HSE06 hybrid DFT predicts that Ga4Pb4GeS12 (space group P-42_1c) (ε_biax = +1.2% in the (001) plane) has a calculated minimum direct band gap of 3.367 eV, a ΔE vs. the undeformed cell of 1.257 meV per atom and an average in-plane stress (tensile positive) of 0.671 GPa. In the lab, unstrained Ga4Pb4GeS12 (tetragonal, P-421c) shows a band gap of 2.35 eV (approximate). vdW-DF3-opt1 gives CsSnBiBr6 (space group P312) a calculated minimum direct band gap of 2.539 eV. M06-SX predicts that ordered Cd0.25Hg0.75Te (space group Pmn2_1) has a calculated minimum direct band gap of 0.460 eV. HSE12 gives MgBi2O6 (space group P-421m) a calculated minimum direct band gap of 0.252 eV. Measurements on MgBi2O6 (trirutile, P42/mnm) find a band gap of 1.61 eV. HSE06+D3 gives C3H5NS2 (space group P-1) (at 1.5 gigapascals) a calculated minimum direct band gap of 3.777 eV and a hole effective mass (harmonic mean over directions) of 1.108 m_e. r²SCAN+D3(BJ)-ATM gives rhombohedral SnCdO3 (uniaxially strained by +2% along [11-20]) a calculated minimum direct band gap of 1.846 eV. Measurements on unstrained SnCdO3 (ilmenite, R-3) find a band gap of 3.07 eV. HSE06@PBE predicts that PbCd5S3Se3 (space group P3m1) (using the Cd5HgS3Se3 cell parameters) has a calculated minimum direct band gap of 1.968 eV. HSE06@PBE gives Cd5SnS5Se (space group Cm) (on the lattice of Cd5ZnS5Se) a calculated minimum direct band gap of 2.358 eV. optB88-vdW gives NbVO5 (space group P4/nmm) (uniaxially strained by +1.5% along [100]) a calculated minimum direct band gap of 1.241 eV. HSE06@PBE predicts that Mg2ZnO3 (space group I4/mmm) (-0.5% biaxial strain in the (100) plane) has a calculated minimum direct band gap of 5.122 eV. LDA (VWN) gives PdCa2H4 (space group I4/mmm) a calculated minimum direct band gap of 0.695 eV. DFT (PBEsol) predicts that Cd5PbS6 (space group P3m1) has a calculated minimum direct band gap of 1.163 eV. HSE06 hybrid DFT predicts that Nb13LiO33 (space group C2/m) (+1.5% shear, axes [100] and [010]) (remark: doubtful: the cells may differ in a second way, such as a distortion that only some of them made, so their differences needn't come from the stated change) has a calculated minimum direct band gap of 3.762 eV, a hole effective mass (harmonic mean over directions) of 7.375 m_e and a ΔE vs. the undeformed cell of 0.001 meV per atom. HSE06 hybrid DFT predicts that MgCd3S2Te2 (space group Pmm2) (ε_biax = -1.6% in the (100) plane) has a calculated minimum direct band gap of 1.632 eV. M06-SX predicts that Ag3NO3Se (space group R3c) (uniaxially strained by +1.5% along [1-100]) has a calculated minimum direct band gap of 2.345 eV. HSE06 hybrid DFT gives K2HgSiTe4 (space group I-42m) (+1.5% uniaxial strain along [001], other dimensions held) a calculated minimum direct band gap of 1.717 eV, a ΔE vs. the undeformed cell of 1.193 meV per atom and a tension-positive uniaxial stress of 0.779 GPa.